First-principles data

We ran r2SCAN on a P$_\text{Al}$[0] center (site 1 of 2) in Al$_{2}$GaIn$_{3}$P$_{6}$ (space group Pm) (24-atom cell) and found that its mean outward shift of the defect site's first shell of neighbours is 0.017 Å and its largest shift of a host atom is 0.141 Å.
We ran HISS on monoclinic BiBa$_{2}$SbO$_{6}$(010) surface (12.0 Å film) (remark: doubtful: it includes the strain energy of another functional's geometry) and found that its surface energy is 0.84 J/m².
When RuCaBa$_{2}$O$_{6}$(110) surface (space group Fm$\bar{3}$m) (5.9 Å film) is calculated with r2SCAN (remark: not the ground state), the largest spin moment on one atom is 1.034 μB.
We ran r2SCAN+D3(BJ) on a 2D slab of ThSe$_{2}$Cl$_{2}$ (space group C2/m) (2 layers) and found that its electron affinity is 4.32 eV.
When Bi$_{2}$AuY(100) surface (space group P4/nmm) (9.2 Å film) is calculated with HSEsol (remark: doubtful), the density of states within about 0.2 eV of the Fermi level is 0.403 states/eV per atom.
When a Sb$_\text{Te}$ center (next to 2 Pb and 4 Sn) in Sn$_{3}$PbTe$_{4}$ (space group Cmmm) (1 in 16) is calculated with r2SCAN, the lattice constant a is 8.999 Å, the lattice constant b is 12.80 Å, the lattice constant c is 4.534 Å, the mean distance from the doped site to its 6 nearest neighbours is 3.101 Å and the change in volume per atom is -1.026 %.
We ran PBEsol on scheelite-type VGdO$_{4}$(001) surface (11.3 Å film) and found that its net magnetic moment is 1.17 μB per atom.
We ran r2SCAN+rVV10 on a V$_\text{Nb}$[0] center in ZnPd$_{6}$Nb (space group P4/mmm) (32-atom cell) and found that its density of states within about 0.4 eV of the Fermi level is 0.737 states/eV per atom.
We ran HSE12 on a Sn$_\text{Si}$ center in hexagonal YSi$_{2}$ (1 in 16) and found that its density of states within about 0.4 eV of the Fermi level is 0.415 states/eV per atom.
We ran SOGGA on Rb4AlIn2GaAs4O2 (space group P1) and found that its calculated band gap is 0.96 eV.
When CrKS$_{2}$(10$\bar{1}$0) surface (space group P$\bar{3}$m1) (9.3 Å film) is calculated with SCAN+rVV10, the net magnetic moment is 0.75 μB per atom.
We ran PET-MAD-S 1.6 (machine-learned potential) on a Ga$_\text{As}$ center in Ni$_{5}$SiAs (space group P4/mmm) (1 in 4) and found that its substitution energy is 0.47 eV.
When a V$_\text{I}$[0] center (next to 6 Cs) in MnCs$_{3}$I$_{5}$ (space group I4/mcm) (36-atom cell) is calculated with optPBE-vdW, the net spin moment of the cell is 19 μB and the largest spin moment on one atom is 4.119 μB.
When Sn$_{2}$Pd$_{3}$Mg$_{2}$(11$\bar{2}$0) surface (space group R3m) (9.0 Å film) is calculated with optPBE-vdW, the calculated band gap is 0.00 eV.
We ran PBEsol on a neutral Nb vacancy (site 2 of 2) in Nb4AuZnC2 (space group P-6m2) (32-atom cell) and found that its density of states within about 0.4 eV of the Fermi level is 0.542 states/eV per atom.
When a Ge$_\text{Ta}$[0] center in TaYGe (space group I4/mmm) (30-atom cell, from the pure elements) is calculated with PET-OMAD-S (machine-learned potential), the formation energy is 0.04 eV.
We ran r2SCAN on the (010) surface of In4GaTe3Se2 (space group R3m) (6.3 Å film) and found that its density of states within about 0.2 eV of the Fermi level is 0.215 states/eV per atom.
We ran r2SCAN on Bi$_{3}$Ca$_{4}$SbO$_{14}$ (space group C2/m) (remark: doubtful) and found that its hole mass (harmonic mean over directions) is 2.407 m_e.
We ran r2SCAN on ZrTaSi (space group I4/mmm) and found that its density of states within about 0.2 eV of the Fermi level is 0.471 states/eV per atom.
When La4RuIr (space group Cmmm) is calculated with PET-OMat-S (machine-learned potential), the formation energy is -0.43 eV per atom.
We ran r2SCAN+D3(BJ)+SOC on Ga$_{2}$NbZr$_{3}$C$_{2}$(11$\bar{2}$0) surface (space group P3m1) (8.1 Å film) and found that its density of states within about 0.2 eV of the Fermi level is 0.568 states/eV per atom.
We ran SOGGA on Co$_{2}$Cu$_{2}$Lu$_{2}$As$_{3}$P (space group C2) and found that its density of states within about 0.4 eV of the Fermi level is 0.434 states/eV per atom.
When Zn$_{4}$MgS$_{4}$Te (space group R3m) is calculated with PBE0, the calculated widest gap near the Fermi level is 2.008 eV and the calculated gap between filled and empty levels is 2.008 eV.
We ran revM06 on a Ce$_\text{La}$ center in ZnLa$_{2}$BaS$_{5}$ (space group I4/mcm) (1 in 8) and found that its net spin moment of the cell is 1 μB and its largest spin moment on one atom is 1.010 μB.
We ran mBEEF on a H$_\text{i}$[0] center in Cu$_{8}$Sb (space group I4/mmm) (27-atom cell, Cu-rich) (remark: doubtful: it includes the strain energy of another functional's geometry) and found that its formation energy is 0.61 eV.
When B$_{4}$P$_{3}$As(11$\bar{2}$0) surface (space group P3m1) (8.1 Å film) is calculated with PET-MAD-S 1.6+D3(BJ) (machine-learned potential), the surface energy is 1.94 J/m².
When a C$_\text{i}$[0] center in IrTiGe (space group P$\bar{6}$m2) (36-atom cell, from the pure elements) is calculated with r2SCAN+SOC (remark: doubtful: it includes the strain energy of another functional's geometry), the formation energy is 1.72 eV.
When a Pb$_\text{Sn}$ center (site 2 of 3) in Sn$_{3}$HfS$_{5}$Se$_{3}$ (space group Pm) (1 in 9) is calculated with HSE06+D3(BJ), the calculated widest gap near the Fermi level is 1.034 eV and the calculated gap between filled and empty levels is 1.034 eV.
When Sc substituting for Hf in HfPdSi (space group Pnma) (1 in 8) is calculated with HSE06, the calculated gap between filled and empty levels is 0.000 eV.
When ZnLiPO$_{4}$(100) surface (space group I$\bar{4}$) (7.1 Å film) is calculated with vdW-DF3-opt1, the ionization potential is 7.75 eV.
When GaNi$_{3}$Pt$_{4}$(100) surface (space group I4/mmm) (5.8 Å film) is calculated with HSE12s (remark: doubtful: the cells may be in different spin or electronic states, so their differences needn't come from the stated change), the net magnetic moment is 0.63 μB per atom.
When a neutral Ga-on-Sb antisite (site 4 of 4) in In5GaAs2Sb4 (space group P1) (36-atom cell, from the pure elements) is calculated with LDA, the formation energy is 1.13 eV.